Computed values

| Crystal | Case | Functional | Remark | Combined formation (lowest) and long-range migration energy, E_f + E_b, in the +1 charge state [eV] |
|---|---|---|---|---|
| hydrogen interstitial (H_i) in a-In-Al-Zn-O with In:Al:Zn = 3:1:2 | mean over samples, Fermi level at the conduction band minimum, against ½H2 | HISS | a learned potential made the glass; the activation energy is too high, to judge by measurements on In-Ga-Zn oxides | 0.63 |
| hydrogen interstitial (H_i) in a-In-Ga-Zn-O with In:Ga:Zn = 3:1:2 | 168-atom sample no. 2, Fermi level at the conduction band minimum, against ½H2 | DFT-r2SCAN | a learned potential made the glass; the activation energy is too high, to judge by measurements | -0.17 |
| interstitial H in amorphous In2O3 | 180-atom sample no. 7, Fermi level at the conduction band minimum, against ½H2 | DD-PBE0 | a learned potential made the glass; the activation energy is too high, to judge by measurements | -0.02 |
| hydrogen interstitial (H_i) in a-In-W-Zn-O with In:W:Zn = 3:1:2 | 155-atom sample no. 3, Fermi level at the conduction band minimum, against ½H2 | DFT-HSE06 | a learned potential made the glass; the activation energy is too high, to judge by measurements on In-Ga-Zn oxides | 0.54 |
| hydrogen interstitial (H_i) in a-In-Sn-Zn-O with In:Sn:Zn = 4:1:1 | mean over samples, Fermi level at the conduction band minimum, against ½H2 | HISS | a learned potential made the glass; the activation energy is too high, to judge by measurements on In-Ga-Zn oxides | 0.13 |
| hydrogen interstitial (H_i) in a-In-Ga-Zn-O with In:Ga:Zn = 1:1:4 | 156-atom sample no. 5, Fermi level at the conduction band minimum, against ½H2 | DD-PBE0 | a learned potential made the glass; the activation energy is too high, to judge by measurements | 0.78 |
| interstitial H in non-crystalline In-Ga oxide of metal ratio In:Ga = 1:5 | 180-atom sample no. 4, Fermi level at the conduction band minimum, against ½H2 | DFT-r2SCAN | a learned potential made the glass; the activation energy is too high, to judge by measurements | 0.60 |
| interstitial H in non-crystalline In-Ga oxide of metal ratio In:Ga = 1:1 | 180-atom sample no. 7, Fermi level at the conduction band minimum, against ½H2 | HSE06 (relaxed in HSE06) | a learned potential made the glass; the activation energy is too high, to judge by measurements | 0.32 |
| interstitial H in amorphous In-Si oxide (In:Si = 14:1) | 152-atom sample no. 1, Fermi level at the conduction band minimum, against ½H2 | HISS | a learned potential made the glass; the activation energy is too high, to judge by measurements on In-Ga-Zn oxides | 0.23 |
| hydrogen interstitial (H_i) in a-In-Hf-Zn-O with In:Hf:Zn = 3:1:2 | 145-atom sample no. 5, Fermi level at the conduction band minimum, against ½H2 | DD-PBE0 | a learned potential made the glass; the activation energy is too high, to judge by measurements on In-Ga-Zn oxides | 0.87 |
| hydrogen interstitial (H_i) in a-In-Ga-Zn-O with In:Ga:Zn = 1:2:1 | 171-atom sample no. 6, Fermi level at the conduction band minimum, against ½H2 | DFT-HSE06 | a learned potential made the glass; the activation energy is too high, to judge by measurements | 0.14 |
| low-density amorphous InGaZnO4 (mass density 4.75 g/cm³) containing an H_i defect | 168-atom sample no. 6, Fermi level at the conduction band minimum, against ½H2 | DFT-r2SCAN | a learned potential made the glass; the activation energy is too high, to judge by measurements | 0.30 |